First-principles data

| formula | symmetry | system | functional | result |
|---|---|---|---|---|
| RhNiAl$_{2}$ | P4/mmm, tetragonal | Fe on the Al site (site 1 of 2), 1 in 12 | PBEsol+DMFT | maximum long-time d-shell magnetic moment in the paramagnetic phase 2.608 Bohr magnetons; largest equal-time local magnetic moment of any d shell 2.783 Bohr magnetons |
| Sr2MnPt3Si4 | P-4m2 | - | PBEsol+DMFT | maximum long-time d-shell magnetic moment in the paramagnetic phase 2.399 Bohr magnetons; largest equal-time local magnetic moment of any d shell 2.908 Bohr magnetons |
| β-manganese dioxide | P4$_{2}$/mnm, tetragonal | neutral native O interstitial, 24-atom cell | PBEsol+DMFT | maximum long-time d-shell magnetic moment in the paramagnetic phase 2.806 Bohr magnetons; largest equal-time local magnetic moment of any d shell 3.038 Bohr magnetons |
| Fe7InN2 | Fm-3m | - | PBEsol+DMFT | maximum long-time d-shell magnetic moment in the paramagnetic phase 2.812 Bohr magnetons; largest equal-time local magnetic moment of any d shell 2.950 Bohr magnetons |
| MgY2CrB | P4/mmm | - | PBEsol+DMFT | maximum long-time d-shell magnetic moment in the paramagnetic phase 3.051 Bohr magnetons; largest equal-time local magnetic moment of any d shell 3.387 Bohr magnetons |
| PdAuSn (110) surface | I4mm, tetragonal | 10.0 Å film | PBEsol+DMFT | maximum long-time d-shell magnetic moment in the paramagnetic phase 0.013 Bohr magnetons; largest equal-time local magnetic moment of any d shell 0.641 Bohr magnetons; mass enhancement m*/m 1.005 |
| FGT | P6$_{3}$/mmc, hexagonal | neutral Te vacancy defect, 36-atom cell | PBEsol+DMFT | maximum long-time d-shell magnetic moment in the paramagnetic phase 2.189 Bohr magnetons; largest equal-time local magnetic moment of any d shell 2.524 Bohr magnetons |
| Fe$_{3}$Co$_{2}$Pt$_{7}$Ni$_{2}$ | P4/mmm, tetragonal | Al on the Pt site (next to 8 Co and 4 Pt), 14.3% Al | PBEsol+DMFT | maximum long-time d-shell magnetic moment in the paramagnetic phase 2.601 Bohr magnetons; largest equal-time local magnetic moment of any d shell 2.833 Bohr magnetons |